Simulation summary

1. Ba2CaO3 [C2/c], +1.2% shear strain between [001] and [010]: r²SCAN (remark: without LO-TO splitting) ω_max(Γ) 565 cm⁻¹
2. rhombohedral Sr2CsO6I [#148]: PBEsol+D3(BJ) c13 25.95 GPa, c33 90.12 GPa, c44 23.19 GPa, Voigt-Reuss-Hill Poisson ratio ν_VRH 0.316, vL (polycrystal) 4.240 km/s, polycrystalline transverse sound velocity 2.201 km/s
3. monoclinic CdAu2SiSe3Te [#8]: GGA-PBEsol volume 25.5 Å³ per atom
4. cubic TiZrZn2 intermetallic [#225]: r²SCAN DOS near EF (about ±0.2 eV) 0.318 states/eV per atom, intraband plasma frequency ωp (isotropic average) 1.763 eV, ρ0λ averaged over transport directions 54.61 10⁻¹⁶ Ω m²
5. monoclinic Mn2Ca2Ge2C [#12]: GGA-PBEsol volume 16.5 Å³ per atom
6. hexagonal Zr3N (zirconium nitride) [#182]: GGA-PBEsol DOS near EF (about ±0.2 eV) 0.692 states/eV per atom
7. tetragonal ZrPd2 intermetallic [#139], on the lattice of TiPd2: WC DOS near EF (about ±0.2 eV) 0.568 states/eV per atom
8. NaPH2 [Imm2]: SOGGA (remark: without LO-TO splitting) ω_max(Γ) 2247 cm⁻¹
9. tetragonal WNi3Cu2 intermetallic [#123]: HSE calculated band gap Eg 0.00 eV
10. GeSiC [Imm2], +3% uniaxial strain along [100], other dimensions held: r²SCAN (remark: without LO-TO splitting) ω_max(Γ) 661 cm⁻¹
11. rhombohedral Ba2Mg3In intermetallic [#166]: OFR2 volume 31.4 Å³ per atom
12. tetragonal Au3Si (gold silicide) [#140]: PET-OMAD-S (machine-learned potential) formation energy per atom 0.06 eV/atom
13. orthorhombic CaPb4S5 (calcium lead sulfide) [#71]: PET-OMAD-S (machine-learned potential) volume 25.2 Å³ per atom
14. rhombohedral AuSbF6 [#148]: SevenNet-l3i5 (machine-learned potential) G_Hill 3.19 GPa, Young's modulus E in the Hill approximation 8.51 GPa, c11 11.89 GPa, c12 5.09 GPa, c13 7.41 GPa, c33 16.38 GPa
15. orthorhombic Sc2O (scandium oxide) [#70]: HSE volume 15.5 Å³ per atom
16. rhombohedral RuCo3GeSi3 [#146]: r²SCAN+rVV10 formation energy per atom -0.41 eV/atom
17. rhombohedral Ga3B4Sb7 [#160]: r²SCAN (remark: without LO-TO splitting) ω_max(Γ) 577 cm⁻¹
18. rhombohedral Sn7Si (tin silicide) [#160], +1.5% biaxial strain in the (11-20) plane: r²SCAN volume 34.0 Å³ per atom
19. monoclinic Al3BNP3 [#8], at 4 GPa: MACE-MPA-0 (machine-learned potential) (remark: without LO-TO splitting) ω_max(Γ) 645 cm⁻¹
20. orthorhombic lanthanum aluminate [#74], on the lattice of YAlO3: HSE (remark: without LO-TO splitting) ω_max(Γ) 860 cm⁻¹
21. rhombohedral Ba2AuCu intermetallic [#160], +2.4% uniaxial strain along [1-100], other dimensions held: HSEsol DOS near EF (about ±0.2 eV) 0.501 states/eV per atom, Fermi-surface average of vF 3.890 10⁵ m/s, energy relative to the unstrained structure 3.158 meV atom⁻¹, stress along the uniaxial loading direction (positive for tension) 1.115 GPa
22. anti-CdI2-type ditungsten carbide: GGA-PBEsol ρ0λ within the basal plane 8.299 10⁻¹⁶ Ω m², ρλ figure of merit for c-axis transport 5.777 10⁻¹⁶ Ω m²
23. Na2TiO3 [Imm2]: PET-MAD-S 1.6 (machine-learned potential) lowest ω_opt(Γ) (< 0 if imaginary) 186.8 cm⁻¹, mean κ_lat (T = 300 K) 9.561 W/m-K, isotopically pure lattice thermal conductivity κ_pure at room temperature, averaged over x, y and z 9.597 W/m-K
24. ZrTaSi [Fmmm]: GGA-PBEsol lowest ω_opt(Γ) (< 0 if imaginary) 119.2 cm⁻¹, e-ph coupling constant 0.365, conduction-electron mean free path at room temperature 5.631 nm
25. In2Al5Sb4As3 [R3m]: GGA-PBEsol (remark: without LO-TO splitting) ω_max(Γ) 361 cm⁻¹
26. monoclinic InB3N4 [#8]: r²SCAN volume 8.7 Å³ per atom
27. orthorhombic RbTlCu2I4 (rubidium thallium copper iodide) [#23]: HSE maximum zone-centre vibrational frequency of the computational cell 260.6 cm⁻¹
28. Ni2Cu3Al3 [P-62m]: EAM (force field) c44 37.89 GPa, Voigt-Reuss-Hill Poisson ratio ν_VRH 0.411, vL (polycrystal) 4.388 km/s, polycrystalline transverse sound velocity 1.707 km/s, θD from elastic constants 239.2 K
29. half-Heusler PdMgSb: HSE calculated band gap Eg 0.00 eV
30. NiSn [P63/mmc], on the lattice of PtSn: GGA-PBEsol lowest ω_opt(Γ) (< 0 if imaginary) 86.84 cm⁻¹
31. monoclinic SnSi2Ge3 [#8], +2% biaxial strain in the (001) plane: PET-OMAD-S (machine-learned potential) (remark: without LO-TO splitting) ω_max(Γ) 430 cm⁻¹
32. K2Cd2F4BrCl [I4mm]: SevenNet-0 (machine-learned potential) G_Hill 6.55 GPa, Young's modulus E in the Hill approximation 18.02 GPa, c11 47.19 GPa, c12 18.93 GPa, c13 16.92 GPa, c33 27.42 GPa